Computed values

non-crystalline Ta2O5 with 4.7 surface OH groups per square nanometer, tricarbonyl(trimethylenemethane)ruthenium adsorbed on a full inhibitor layer of trimethoxy(propyl)silane (bound by Si(nPr)(OMe)3 + H* → SiC5H13O2* + CH4O; 1.6 per nm²), less one molecule per cell,, lateral cell area: 1.27 nm²
functional: transition-state theory on HSE06-D3(BJ)//r2SCAN+rVV10
remark: not checked against measurements; one patch of a glass that a learned potential made; the slab has a lower form; with estimated vibrations
Arrhenius E_des for intact molecular desorption at 250 °C: 0.68 eV
common logarithm of k_des in s⁻¹ for the molecularly adsorbed species leaving intact at 150 °C: 9.5
common logarithm of k_des in s⁻¹ for the molecularly adsorbed species leaving intact at 250 °C: 11.0
common logarithm of k_des in s⁻¹ for the molecularly adsorbed species leaving intact at 350 °C: 12.1

bare Ru(0001), dichlorobis(cyclopentadienyl)hafnium adsorbed on a full inhibitor layer of acetylacetone (enol) (bound by Hacac → C5H7O2* + ½ H2; 2.5 per nm²), less one molecule per cell,, 1.57 nm² cell
functional: transition-state theory on rev-vdW-DF2//r2SCAN+rVV10
remark: not checked against measurements; with estimated vibrations
Arrhenius E_des for intact molecular desorption at 250 °C: 0.98 eV
common logarithm of k_des in s⁻¹ for the molecularly adsorbed species leaving intact at 150 °C: 6.9
common logarithm of k_des in s⁻¹ for the molecularly adsorbed species leaving intact at 250 °C: 9.1
common logarithm of k_des in s⁻¹ for the molecularly adsorbed species leaving intact at 350 °C: 10.6

non-crystalline Al2O3 with 7.2 surface OH groups per square nanometer, WCl5 adsorbed on a full inhibitor layer of bis(dimethylamino)dimethylsilane (bound by SiMe2(NMe2)2 + H* → SiC4H12N* + C2H7N; 1.8 per nm²), less one molecule per cell,, lateral cell area: 1.11 nm²
functional: transition-state theory on optB88-vdW//r2SCAN+rVV10
remark: not checked against measurements; one patch of a glass that a learned potential made; the slab has a lower form; with estimated vibrations
Arrhenius E_des for intact molecular desorption at 400 °C: 1.75 eV
common logarithm of k_des in s⁻¹ for the molecularly adsorbed species leaving intact at 250 °C: 1.2
common logarithm of k_des in s⁻¹ for the molecularly adsorbed species leaving intact at 400 °C: 5.0
common logarithm of k_des in s⁻¹ for the molecularly adsorbed species leaving intact at 550 °C: 7.3

non-crystalline TiO2 with 4.1 surface OH groups per square nanometer, bis(ethylbenzene)molybdenum adsorbed, lateral cell area: 1.46 nm²
functional: transition-state theory on rev-vdW-DF2//r2SCAN+rVV10
remark: not checked against measurements; an electron probably moves on adsorption; one patch of a glass that a learned potential made; the adsorbed molecule is an ion
Arrhenius E_des for intact molecular desorption at 250 °C: 1.28 eV
common logarithm of k_des in s⁻¹ for the molecularly adsorbed species leaving intact at 150 °C: 3.2
common logarithm of k_des in s⁻¹ for the molecularly adsorbed species leaving intact at 250 °C: 6.1
common logarithm of k_des in s⁻¹ for the molecularly adsorbed species leaving intact at 350 °C: 8.1
common logarithm of k_des in s⁻¹ for the molecularly adsorbed species leaving intact at 450 °C: 9.5